Calculated properties

Y2CeRb2S6 in C2/m by r2SCAN+rVV10 => S 3p orbital occupancy per atom 4.8, occupied S 3p band center relative to the valence band maximum -1.17 eV
Ni2CaGeAs in I4mm by r2SCAN meta-GGA => Ni 3d orbital occupancy per atom 8.9, occupied Ni 3d band center relative to the Fermi level -2.06 eV, Ge 4s orbital occupancy per atom 1.6, occupied Ge 4s band center relative to the Fermi level -9.13 eV, Ge 4p orbital occupancy per atom 3.3, occupied Ge 4p band center relative to the Fermi level -3.54 eV